Calculated properties

At the r2SCAN+rVV10 level, C2H4 adsorbed on hydroxylated monoclinic HfO2(001), with 7.6 bridging OH per nm² (coverage 0.95 per nm², intact) shows a slab deformation energy of 0.04 eV, an adsorbate contribution to the deformation energy of 0.00 eV, an interaction energy of the deformed adsorbate and surface of -0.48 eV, a dispersion component of the adsorption energy from the nonlocal correlation functional of -0.21 eV, a ΔZPE_ads of 0.05 eV and a maximum harmonic frequency of the adsorbate of 3219 cm^-1. According to r2SCAN+rVV10, SiMe3Cl adsorbed on AlN(10-10), with one NH2 on each top Al and one H on each top N (adsorbed as the whole molecule, 1.08 per square nanometre) has a slab deformation energy of 0.00 eV, an adsorbate contribution to the deformation energy of 0.00 eV, an interaction energy of the deformed adsorbate and surface of -0.42 eV and a dispersion component of the adsorption energy from the nonlocal correlation functional of -0.28 eV.